compound	system	theory	remark	result
aluminum occupying ruthenium sites at a Σ7 (321)/[-111] symmetrical tilt boundary in RuAl with the CsCl structure	GB solute coverage = 1.0 atoms nm⁻²	LAK + Landauer transport	the same calculation in r2SCAN missed its lab check on pure metals' clean boundaries; may not be converged	ΔγGB (specific resistance change from the clean GB) 0 fΩ m²; specific resistance 1.18 fΩ m²; mean electron reflectance 61.6 %; Landauer conductance per unit area 0.5234 ×10¹⁵ S/m²
bond-breaking step ZnCl2* → ZnCl* + Cl* on zinc-precovered rhodium (111), 11.9 Zn nm⁻²	cell cross-section 1.01 nm^2	harmonic transition-state theory on r2SCAN+rVV10//rev-vdW-DF2	the same calculation in rev-vdW-DF2 missed its lab check on clean surfaces' barriers; the surface itself rearranges; the slab's lower magnetic state isn't used	base-10 logarithm of the reactive sticking coefficient at 300 °C 0.0